Calculated properties

We ran r2SCAN meta-GGA on a silver dopant on a gallium site in ZnInGaO₄ (IGZO) [R3m] (remark: the spin is unsure) and found that its unpaired electron count at charge 0 is 0.0, its unpaired electron count at charge -1 is 1 and its μ_Ag in the PAW sphere at defect charge state q = -1 is 0.45 Bohr magnetons.